[DFT-r2SCAN] La4 Rh3 (space group I-43d, No. 220), neutral antisite Rh on the La sublattice (Rh_La), 28-atom cell: density of states within about 0.4 eV of the Fermi level = 0.595 states/eV per atom
[DFT-HSE06] (11-20)-oriented C2 Hf1 Sb2 Sc3 surface (space group P3m1, No. 156), 8.4 Å film: work function = 3.6 eV
[DFT-HSE06] Mg1 Ti1 Zn6 (space group P4/mmm, No. 123), Cd substituting for Mg (Cd_Mg), 1 in 4 (remark: doubtful: it relaxed to a cell whose proportions differ from the given one's by over 8%): density of states within about 0.4 eV of the Fermi level = 0.327 states/eV per atom
[DFT-r2SCAN] Mg3Zn5Se4Te4 (space group Pm), I substituting for Te (site 3 of 4), 1 in 8: substitution energy = 1.3 eV